Calculated properties

When AlNdTeO6 (#149) is calculated with GGA-PBEsol (remark: 4f moments left out), the magnetic moment is 0.00 μB per atom.

We ran PET-MAD on the (001) facet of alpha-Ir2NdSi2 and found that its transition-state energy E_TS for dissociative adsorption of N2 (ML force field for both relaxation and energies) is -0.69 eV, its adsorption energy of intact N2 from a machine-learned potential, with geometries optimized by the same potential is -1.76 eV and its dissociative adsorption energy of N2 with fragments on neighboring sites, relaxed and evaluated with a machine-learned potential is -4.34 eV.

When a surface with F–Si(NH)–O–Si–CN dimers is calculated with VASP (PBE, half hole), the N(1s) core-electron binding energy shift is -0.90 eV, the ΔBE(Si 2p, left atom) is 1.82 eV and the Si 2p core-level shift of the right atom is 1.47 eV.

We ran r²SCAN on platinum gallium germanide (PtGaGe) (#62) and found that its mean atomic volume is 16.6 Å³/atom.

When magnesium molybdenum oxide (MgMoO3) (#12) is calculated with HSE06 with spin-orbit coupling, the computed band gap is 1.56 eV.

Experiment gives SrO2H2 (Pnma) a formation enthalpy of -959.4 kJ/mol, or -1.989 eV/atom (298 K). We ran r²SCAN on SrO2H2 (#62) and found that its heat of formation is -1.97 eV/atom.

We ran optB86b-vdW on Cs2GeI4 (#139) and found that its computed smallest valence-to-conduction band separation at the same k-point is 0.98 eV.

We ran r²SCAN on Y3NiGa (C2/m) and found that its magnetic moment is 0.19 μB per atom.

When lithium strontium calcium nitride (Li2SrCaN2) (#11) is calculated with r²SCAN, the ρ_calc is 3.07 g/cc, the E_hull (compound itself excluded from the hull) is 5 meV/atom and the cohesive energy (E_coh) is 3.46 eV/atom.

We ran r²SCAN+rVV10 on PbHf3Si4O16 (P-4m2) and found that its heat of formation is -3.12 eV/atom.

As measured, ZnO (P63mc) has a band gap of 3.35 eV (300 K). When zinc oxide (ZnO) is calculated with HSE, the computed band gap is 2.51 eV.

When TlTmTe2 (R-3m) is measured, the density is 7.58 g/cm³ (α-NaFeO2 type, X-ray density). We ran r²SCAN+rVV10 on thallium thulium telluride (TlTmTe2) (#166) and found that its ρ_calc is 7.86 g/cc and its E_hull (compound itself excluded from the hull) is -50 meV/atom.